First-principles data

gaseous SiH2BrI, name: bromoiodosilane by ωB97X-D3(BJ) → Hirshfeld charge on the Si atom 0.27 e, Hirshfeld charge on each H atom -0.06 e, Hirshfeld charge on the Br atom -0.10 e, Hirshfeld charge on the I atom -0.06 e
N-substituted o-ZrO2 (Pca2₁, polar) with N on 3.12% of anion sites and compensating vacancies on 1.56% of O sites, film orientation: (111), biaxial strain: 0%, cell: Zr32O61N2 by r2SCAN+rVV10 → volume per cation site 34.04 Å³, mean polar displacement of the anions from their fluorite sites 0.273 Å, mean in-plane stress (positive if tensile) 0.2 GPa
dimolybdenum nitride (Mo2N) [I41/amd] by DFT (r2SCAN) (remark: not checked against measurements; the lattice has imaginary phonons at 295 K in one or more functionals) → Fermi surface area summed over both spins 37.4 Å⁻², mean Fermi velocity 4.63 ×10⁵ m/s, density of states at the Fermi level 0.666 states/(eV atom)
bare TiN(100) surface, F atom (in C4F5; bonded to C; one of 4 alike) of reacted hexafluorobutadiene (split into C4F5 (on Ti) and F (on Ti)), 0.86 nm⁻² coverage by r2SCAN+rVV10 (remark: other products may be lower) → bond length F-C 1.31 Å, height above the adsorbate-free surface's top heavy atom 4.5 Å
outward diffusion of O at the Al(111) surface, 2.0 O atoms/nm², from its most stable site up to 2.15 Å deep to that on the surface by rev-vdW-DF2 + harmonic transition-state theory → log10 of the rate constant in s⁻¹ (200 °C) 2.3, log10 of the rate constant in s⁻¹ (300 °C) 4.2, log10 of the rate constant in s⁻¹ (400 °C) 5.5
amorphous In-Ga-Zn oxide (In:Ga:Zn = 3:1:2), In atom (bonded to 6 O; 2.71 Å from the defect) at interstitial H (charge -1; as a hydroxyl; nearest metals Zn at 2.2 Å, In at 2.5 Å, In at 2.7 Å, Ga at 3.3 Å and Ga at 3.3 Å) by HSE06 on r2SCAN geometries (remark: such values missed their lab check, which had only other elements; a learned potential made the glass; the structure isn't a minimum in HSE06; it may ionize in a larger cell; metals trap two of the electrons, and in HSE06 such forms are almost never as stable as charge +1; includes a lasting rearrangement of the glass) → quadrupole coupling C_Q of ¹¹⁵In -221 MHz
zinc telluride (ZnTe), interstitial H atom (H_i), in the lowest-energy configuration along its migration path by DFT (PBEsol) (remark: a rival form or path lies close; not checked against measurements) → relaxation volume (charge -1, Fermi level at the valence band top) 1.4 Å³, relaxation volume (charge -1, Fermi level at the conduction band bottom) -13.7 Å³
transition state of the gas-phase reaction Hf(MeCp)2(CH3)2 + cyclo[NHSiH2NHSiH2] → Hf(cyclo[NSiH2NHSiH2])(MeCp)2(CH3) + CH4, singlet path; second reactant: a molecular model of a silazane ring of two Si; surface modeled: silicon nitride by ωB97X-D3(BJ) → Hf-C distance (breaking bond) 2.62 Å, Hf-C Mayer bond order (breaking bond) 0.66, H-N distance (breaking bond) 1.21 Å, H-N Mayer bond order (breaking bond) 0.37, Hf-N distance (forming bond) 2.30 Å, Hf-N Mayer bond order (forming bond) 0.47